According to rev-vdW-DF2, P at the Se site of a free-standing 2H-phase Janus MoSSe monolayer (remark: not checked against measurements) has a formation energy when neutral (from black P and solid Se) of 1.44 eV.

According to transition-state theory on rev-vdW-DF2//r2SCAN+rVV10, MoCl5 adsorbed on a full inhibitor layer of bis(dimethylamino)dimethylsilane (bound by SiMe2(NMe2)2 + H* → SiC4H12N* + C2H7N; 2.3 per nm²), less one molecule per cell, on m-ZrO2(-111) hydroxylated with 4.5 bridging OH nm⁻² (at a gas pressure of 10 Pa, in a 1.33 nm² simulation cell) (remark: not checked against measurements; with estimated vibrations) has a log10 θ_mol,eq (fractional, non-reactive) at 400 °C of 0.0.

According to r2SCAN+rVV10, HfCl4/a-Al2O3 with 7.2 surface OH groups per nm² (adsorbed without dissociation, 0.90/nm²) (remark: one small patch, and a learned potential made the glass; the surface is metastable, as it has a lower form; a bond of the surface opens) has a net charge of the adsorbed species by Bader partitioning of -0.18 e and a vacuum-level change caused by the adsorbate of 1.34 eV.

At the r2SCAN level, Al vacancy in Al3Sc (Pm-3m) shows a relaxation volume V_rel calculated with a supercell of 216 lattice sites of -0.9 Å^3 and a minimum distance between the vacant lattice site and Al of 2.86 Å.

At the ωB97M-V/SMD//B3LYP-D4 level, the scission of the phosphorus–fluorine bond of the anion [PH(O)2-F]⁻ by aqueous OH⁻ (3 additional explicit water molecules, 1 M etchant, direct pathway without adduct formation) (remark: this method missed its lab check; continuum solvation is poor at so high a charge) shows a G_rel of the reactant complex (RC) at 25 °C, with the infinitely separated reactants set to zero of 28.9 kJ/mol, a free energy of activation (ΔG‡) measured from the separate reactants for replacing the P-F bond with P-O at 25 °C of 81.5 kJ/mol and a free energy of the product complex with respect to the isolated reactants at 25 °C of -39.6 kJ/mol.

According to transition-state theory on optB88-vdW//r2SCAN+rVV10, the reaction RuCp2 → C10H9Ru* + H* (by C-H scission; RuCp2 = bis(cyclopentadienyl)ruthenium) at a full inhibitor layer of acetic acid (bound by AcOH → C2H3O2* + ½ H2; 6.7 per nm²), less one molecule per cell, on pristine Cu(111) (at a gas pressure of 10 Pa, in a 1.48 nm² simulation cell) (remark: not checked against measurements; an unconfirmed saddle; the inhibitors move aside, over an unknown barrier; with estimated vibrations) has an Arrhenius activation energy of the reaction from the adsorbed state at 250 °C of 2.60 eV, a log k (base 10, k in s⁻¹) for the surface reaction from the adsorbed state at 250 °C of -12.4, a decadic logarithm of the reverse reaction rate constant, k in s⁻¹, at 250 °C of 10.4 and a log10 of the fraction of impinging molecules that react at 250 °C of -22.7.

At the r2SCAN+rVV10 level, a tetragonal KNbO3(001) film (space group P4mm) between two short-circuited NbO2-terminated SrNbO3(001) electrodes (17 cation planes thick, ending in KO, cubic perovskite SrNbO3 strained to fit the film, abrupt single-domain model, polarity named as it started) (remark: not checked against measurements) shows an avg. out-of-plane polar cation–anion offset (bulk) of 0.14 Å.

According to HSE06, a substitutional indium dopant next to a carbon interstitial defect (In_Si–C_i) in diamond cubic silicon (Fd-3m) (lowest-energy structure taken separately for each charge) has a formation energy change ΔE_form of the defect in charge state 0 for a -1.5% hydrostatic change in cell volume of 178 meV, a formation energy change ΔE_form of the defect in charge state 0 for a +1.5% hydrostatic change in cell volume of -175 meV, a formation energy shift for q = 0 under -2% in-plane biaxial strain on (001), energetically preferred orientation of -25 meV, a formation energy shift for q = 0 under +2% in-plane biaxial strain on (001), energetically preferred orientation of -455 meV, a change in defect formation energy at -1% strain under uniaxial stress along [110] for charge state 0, most favorable orientation of -67 meV and a change in defect formation energy at +1% strain under uniaxial stress along [110] for charge state 0, most favorable orientation of -147 meV.

According to r2SCAN-D4//ωB97X-D3(BJ), the reaction CH3F(g) + e⁻ → CH2F(g) + H⁻(g) (remark: not checked against measurements) has a thermochemical threshold at 0 K of 3.38 eV.

According to transition-state theory on ωB97M-V//r2SCAN+rVV10, the reaction O-H* + Hf(MeCp)2Me2 → O-Hf(MeCp)2Me* + CH4 (Hf(MeCp)2Me2 = dimethylbis(methylcyclopentadienyl)hafnium) on amorphous TiO2 with 4.1 OH per 100 Å² of surface (at a gas pressure of 10 Pa, in a 1.46 nm² simulation cell) (remark: r2SCAN+rVV10 missed its lab check on sticking probabilities; one patch of a glass that a learned potential made) has a base-10 logarithm of the per-site net rate in s⁻¹ at 150 °C, assuming no competing reactions of 4.1, a base-10 logarithm of the per-site net rate in s⁻¹ at 250 °C, assuming no competing reactions of 4.1, a base-10 logarithm of the per-site net rate in s⁻¹ at 350 °C, assuming no competing reactions of 3.8 and a base-10 logarithm of the per-site net rate in s⁻¹ at 450 °C, assuming no competing reactions of 3.2.

At the LAK on r2SCAN geometries level, a Zn atom (neighbours O at 1.93, 1.94, 1.96 and 2.28 Å; nearest metal Zn at 2.84 Å; 2.06 Å from the defect) at an O vacancy (charge +1; the missing O was bonded to 1 Ga and 3 Zn; nearest metals Zn at 1.9 Å, Zn at 2.0 Å, Zn at 2.1 Å, Ga at 2.1 Å and Ga at 3.2 Å) in amorphous Ga-Zn-O with Ga:Zn = 1:1 (remark: a learned potential made the glass; this form is never the stable one in HSE06) shows a local s spin magnetization inside the PAW sphere of 0.012 electrons, a p-electron spin moment of the atom within its PAW sphere of 0.014 electrons and a local d spin magnetization in the PAW sphere of 0.008 electrons.

According to ωB97M-V//r2SCAN+rVV10, the etch step (*Ge)Ge(OH)3 + H2O(g) → *GeH + Ge(OH)4(g) (H2O breaking the last Ge-Ge back bond; once the site has reacted with 2 H2O) on 2×1-reconstructed Si0.5Ge0.5(100) surface, one H per dimer atom (1.22 nm² supercell) (remark: r2SCAN+rVV10 missed its lab check on barriers; one random arrangement of the alloy) has an E(TS) − E(adsorbed state) of 1.86 eV, a transition-state energy relative to the separated reactants of 1.42 eV and a transition-state energy relative to the adsorbed products of 1.71 eV.

According to LAK on r2SCAN geometries, an O atom (bonded to 1 Ga and 3 Zn; to 1 Ga and 2 Zn without the defect; 2.98 Å from the defect) at an O vacancy (charge 0; the missing O was bonded to 2 In and 1 Zn; nearest metals Zn at 1.7 Å, In at 1.8 Å, In at 2.2 Å, Zn at 2.7 Å and Zn at 3.1 Å) in amorphous InGaZnO4 (a-InGaZnO4) (remark: such values missed their lab check; a learned potential made the glass) has an oxygen-17 quadrupolar coupling C_Q of 3.31 MHz.

At the rev-vdW-DF2 level, Mo(CH2CHCHCH2)2(ads) → Mo(CH2CHCHCH2)(CH2CHCHCH)(ads) + H(ads) on the Mo(110) surface (remark: this method puts whole depositions too far uphill) shows a ΔE of reaction with adsorbates at infinite separation of -0.42 eV.

At the BEEF-vdW on rescaled rev-vdW-DF2 geometries level, substitutional Mg at a top-layer Al site of the Al/Ir-terminated IrAl(110) surface (remark: the same calculation in rev-vdW-DF2 missed its lab check on pure metals) shows a substitution energy of Mg for Al relative to bulk Mg and bulk Al of 0.54 eV and a solute segregation energy (zero at the corresponding site 4.4 Å deep, negative where this site is more stable) of -0.22 eV.

According to r2SCAN+rVV10, the reaction O(surface) + 1/2 S2(g) → S(surface) + 1/2 O2(g) on initially bare amorphous-phase HfO2 with 2.5 × 10¹⁴ S atoms/cm² incorporated in place of O (1.20 nm² supercell) (remark: not checked against measurements; a rebuilt layer, which a real surface needn't reach; one patch of a glass that a learned potential made) has a mean ΔE_rxn from zero up to this coverage of 1.51 eV.